Within r2SCAN+rVV10, the reaction [C6H5S]* + HfCl4 → Cl* + [C6H5S]HfCl3 at a full inhibitor layer of benzenethiol (bound by PhSH + OH* → C6H5S* + H2O; 4.2 per nm²) on amorphous HfO2 with 6.7 OH per nm² (1.19 nm² cell) (remark: one patch of a glass that a learned potential made; other bonds change too) is found to have a shorter reacting Hf-S distance at the transition state of 2.48 Å, a longer reacting Hf-S distance at the transition state of 3.41 Å, a shorter reacting Cl-Hf distance at the transition state of 2.57 Å and a longer reacting Cl-Hf distance at the transition state of 2.75 Å.